[rev-vdW-DF2] Rh(C2H4)2(C5H7O2) on H-precovered Rh(211) (11.2 H per nm²), 1.78 nm² cell, acac: acetylacetonate: largest C-O bond length inside the adsorbate = 1.36 Å
[rev-vdW-DF2] Ir(C2H4)2(C5H7O2) on Si-precovered Ir(111) (7.4 Si per nm²), 1.61 nm² cell, acac: acetylacetonate: largest C-O bond length inside the adsorbate = 1.49 Å